DFT-PBEsol run on In3Al4P6As (Cm), neutral In vacancy (site 3 of 3), 42-atom cell, from the pure elements (remark: doubtful) finished: formation energy = 4.2 eV
hybrid DFT (HSE06) run on beta-UCdO4, neutral U vacancy, 24-atom cell (remark: doubtful: the moment doesn't fit the electron count, so bands are partly filled on this k-mesh) finished: calculated widest gap near the Fermi level = 1.046 eV, calculated gap between filled and empty levels = 0.000 eV, net spin moment of the cell = 2.75 μB, largest spin moment on one atom = 0.752 μB
DFT (r2SCAN) run on Zr2MnRh (P4/mmm), (110) surface, 9.0 Å film (remark: doubtful) finished: work function = 3.8 eV
DFT (r2SCAN) run on Hg5O4Cl2 (Ibam, orthorhombic), neutral interstitial O, 44-atom cell finished: largest shift of a host atom = 0.425 Å